{"compound": "ordered Si₀.₅Ge₀.₅", "space_group": "Pnnm", "method": "DFT (LDA)", "calculated minimum direct band gap [eV]": 0.426}
{"compound": "Pd₂Pt₂Al", "space_group": "C2/m", "method": "DFT-r2SCAN", "lowest optical-branch frequency at the BZ center (negative for an imaginary mode) [cm⁻¹]": 91.88}